Simulation summary

The N<sub>O</sub> defect (site 3 of 5) in Sc<sub>2</sub>GeSiO<sub>7</sub> (Cm) (x_N = 14.3%) was studied in mBJ, where its net spin moment of the cell equals 1 μB and its largest spin moment on one atom equals 0.616 μB. Zn substituting for In (next to 1 In and 3 Te) in In2Ga2STe3 (P3m1) (1 in 8) was studied in PBEsol+D3(BJ) (remark: doubtful: a missing or small moment may come from starting with too little spin, or none), where its net spin moment of the cell equals 0.000 μB and its largest spin moment on one atom equals 0.000 μB. Within PBE+D3(BJ), the P<sub>S</sub> defect (site 2 of 3) in ZrSnS<sub>3</sub>Se (P3m1) (1 out of 12) (remark: doubtful) is found to have a net spin moment of the cell of 0.315 μB and a largest spin moment on one atom of 0.039 μB. Within DFT-PBE, the Si<sub>N</sub> defect (next to 6 Sc) in GaSc<sub>3</sub>N<sub>4</sub> (P4/mmm) (x_Si = 6.25%) (remark: doubtful) is found to have a net spin moment of the cell of 0.125 μB and a largest spin moment on one atom of 0.022 μB. The Hf<sub>Y</sub> defect (site 3 of 3) in Y<sub>3</sub>ScO<sub>6</sub> (R3) (1 out of 9) was studied in DFT-r2SCAN, where its net spin moment of the cell equals 1 μB and its largest spin moment on one atom equals 0.191 μB. Within PBE+D3, the V<sub>N</sub>[0] defect (site 1 of 2) in β-Si<sub>3</sub>N<sub>4</sub> (28-atom simulation cell) is found to have a net spin moment of the cell of 1 μB and a largest spin moment on one atom of 0.269 μB. The V<sub>Ga</sub>[0] defect (site 1 of 2) in Sc<sub>3</sub>InGa<sub>2</sub>N<sub>6</sub> (P3m1) (48-atom simulation cell) was studied in DFT-PBEsol (remark: doubtful), where its net spin moment of the cell equals 0.188 μB and its largest spin moment on one atom equals 0.104 μB. Within DFT-r2SCAN, a neutral Sb vacancy in Sr2GaSbO6 (I4/m) (40-atom cell) is found to have a net spin moment of the cell of 5 μB and a largest spin moment on one atom of 0.672 μB. The Pb<sub>Ga</sub> defect (site 3 of 3) in InGa<sub>3</sub>Se<sub>4</sub> (P3m1) (1 out of 12) was studied in DFT-PBEsol (remark: doubtful: the moment doesn't fit the electron count, so bands are partly filled on this k-mesh), where its net spin moment of the cell equals 0.548 μB and its largest spin moment on one atom equals 0.091 μB. Within DFT-r2SCAN, the Hf<sub>Ta</sub> defect (site 3 of 3) in Ta<sub>3</sub>VO<sub>10</sub> (Amm2) (1 out of 9) is found to have a net spin moment of the cell of 1 μB and a largest spin moment on one atom of 0.235 μB. The V<sub>K</sub>[0] defect in KCrO<sub>2</sub> (C2/m) (32-atom simulation cell) was studied in DFT-PBE (remark: doubtful), where its net spin moment of the cell equals 0.040 μB and its largest spin moment on one atom equals 2.297 μB. The Fe<sub>Sn</sub> defect (site 2 of 3) in HfSn<sub>3</sub>O<sub>8</sub> (Pmmm) (1 out of 6) was studied in r²SCAN+rVV10 (remark: doubtful: the moment doesn't fit the electron count, so bands are partly filled on this k-mesh), where its net spin moment of the cell equals 2.667 μB and its largest spin moment on one atom equals 2.532 μB. Within MS2, Te substituting for Cl in CaCl2 (Fm-3m) (1 in 32) is found to have a net spin moment of the cell of 1 μB and a largest spin moment on one atom of 0.391 μB. The Pb<sub>Eu</sub>[0] defect in EuPbTe<sub>2</sub> (R-3m) (28-atom simulation cell) was studied in DFT-PBEsol, where its net spin moment of the cell equals 42 μB and its largest spin moment on one atom equals 7.041 μB. The Al<sub>Ge</sub> defect in a sheet of GeSe (x_Al = 12.5%) was studied in MS2 (remark: doubtful), where its net spin moment of the cell equals 0.003 μB and its largest spin moment on one atom equals 0.000 μB. A neutral Cu interstitial in PbCl2 (Fm-3m) (24-atom cell) was studied in DFT-r2SCAN, where its net spin moment of the cell equals 0.999 μB and its largest spin moment on one atom equals 0.241 μB.